Calculated properties

At the LDA level, D022 Al3Ti (-0.75% biaxial strain in the (001) plane) shows a density of states within about 0.2 eV of the Fermi level of 0.407 states/eV per atom, a mean Fermi velocity of 4.802 10⁵ m/s, an energy relative to the unstrained cell of 1.555 meV/atom and a mean in-plane stress, positive in tension of -2.248 GPa.

At the PBEsol level, SbBN2 [P-4m2, #115] (on the lattice of AlBN2) shows a density of states within about 0.2 eV of the Fermi level of 0.362 states/eV per atom and a mean Fermi velocity of 4.074 10⁵ m/s.